Crystal; Symmetry; System; Theory; Result
hexagonal Au3Ca3Mg2; P63/mcm; -; AM05; density of states within about 0.4 eV of the Fermi energy 0.542 states/eV per atom
rhombohedral F6RhSr; R-3m; neutral fluorine self-interstitial, 24-atom cell; DFT-LDA; "density of states within about 0.4 eV of the Fermi energy 0.457 states/eV per atom; spin polarization around the Fermi energy -41.22 %; total spin magnetic moment of the cell 1.952 μ_B; highest spin moment of any atom 0.624 μ_B"
cubic AlCo2Hf; Fm-3m; -; r²SCAN; "density of states within about 0.4 eV of the Fermi energy 0.360 states/eV per atom; spin polarization around the Fermi energy 72.12 %; highest spin moment of any atom 0.769 μ_B"
tetragonal Ga6PtSr; P4/mmm; neutral platinum on the gallium site (5-fold site), 32-atom cell; GGA-PBEsol; density of states within about 0.4 eV of the Fermi energy 0.333 states/eV per atom
trigonal Pt3S3Se7Sn2; P3m1; neutral selenium vacancy defect (site 4 of 7), 45-atom cell; DFT-LDA; density of states within about 0.4 eV of the Fermi energy 0.198 states/eV per atom
cubic Cl15NiZr6; Im-3m; tellurium on the chlorine site (site 1 of 2), 1 in 30; GGA-PBEsol; density of states within about 0.4 eV of the Fermi energy 0.288 states/eV per atom
tetragonal AgHfZn; I4mm; neutral hydrogen interstitial, 27-atom cell; r²SCAN; density of states within about 0.4 eV of the Fermi energy 0.641 states/eV per atom
orthorhombic Mo4Nb3Ti; Pmmm; vanadium on the niobium site (site 1 of 2), 1 in 12; r2SCAN+SOC; density of states within about 0.4 eV of the Fermi energy 0.947 states/eV per atom
trigonal Ag2Pt7; P-31m; cobalt on the platinum site (next to 6 Ag and 6 Pt), 1 in 21; GGA-PBEsol; "density of states within about 0.4 eV of the Fermi energy 1.135 states/eV per atom; spin polarization around the Fermi energy -12.23 %; highest spin moment of any atom 2.080 μ_B"
tetragonal RuSn2; I4/mcm; -; HSE12s; density of states within about 0.4 eV of the Fermi energy 0.464 states/eV per atom
monoclinic Si4Y3Zn2; C2/m; neutral yttrium self-interstitial, 27-atom cell; HISS; density of states within about 0.4 eV of the Fermi energy 0.271 states/eV per atom
LaRhGa; P63/mmc; -; GGA-PBEsol; density of states within about 0.4 eV of the Fermi energy 0.728 states/eV per atom
MgSc3Fe8; R3m; neutral Sc vacancy (next to 12 Fe and 4 Sc), 36-atom cell; r2SCAN+rVV10; "density of states within about 0.4 eV of the Fermi energy 0.832 states/eV per atom; spin polarization around the Fermi energy -58.01 %; total spin magnetic moment of the cell 50.7 μ_B; highest spin moment of any atom 2.700 μ_B"
La4BiAsPTe; P2/m; -; OFR2; density of states within about 0.4 eV of the Fermi energy 0.351 states/eV per atom
Ba8Au5Ag; I-4; neutral Ag-on-Au antisite (site 1 of 2), 28-atom cell; OFR2; density of states within about 0.4 eV of the Fermi energy 0.821 states/eV per atom
trigonal N6NbTiZr4; P3m1; neutral nitrogen vacancy defect (site 5 of 6), 48-atom cell; BEEF-vdW; density of states within about 0.4 eV of the Fermi energy 0.387 states/eV per atom
monoclinic Al4CoPtRh; C2/m; -; HSE; "density of states within about 0.4 eV of the Fermi energy 0.257 states/eV per atom; formation energy referenced to the R-3m phases of Co2PtAl4 and Rh2PtAl4 7.090 meV/atom"
YPt3Ni2; P6/mmm; Co substituting for Ni, 1 in 12; r²SCAN; "density of states within about 0.4 eV of the Fermi energy 0.791 states/eV per atom; spin polarization around the Fermi energy -0.26 %; total spin magnetic moment of the cell 0.331 μ_B; highest spin moment of any atom 1.848 μ_B"
tetragonal Ga6Nd; P4/nbm; -; TASK; "density of states within about 0.4 eV of the Fermi energy 0.435 states/eV per atom; spin polarization around the Fermi energy 48.07 %; highest spin moment of any atom 3.232 μ_B"
rhombohedral BaS8Ti4; R-3m; selenium on the sulfur site (site 1 of 2), 12.5% Se; HSE; density of states within about 0.4 eV of the Fermi energy 0.395 states/eV per atom
La3RuTe2; I4/mmm; K substituting for La (6-fold site), 1 in 15; MS-PBEl; density of states within about 0.4 eV of the Fermi energy 0.414 states/eV per atom
rhombohedral AlAs3In4Sb2; R3m; bismuth on the antimony site (next to 4 In), 1 in 8; r2SCAN+D3(BJ); density of states within about 0.4 eV of the Fermi energy 0.043 states/eV per atom
tetragonal Co3FeSi4Y2; P-4m2; neutral cobalt vacancy defect (site 3 of 3), 40-atom cell; r²SCAN; density of states within about 0.4 eV of the Fermi energy 0.519 states/eV per atom
tetragonal AuBaSiZn2; I4mm; cadmium on the zinc site, 1 in 10; GGA-PBEsol; density of states within about 0.4 eV of the Fermi energy 0.383 states/eV per atom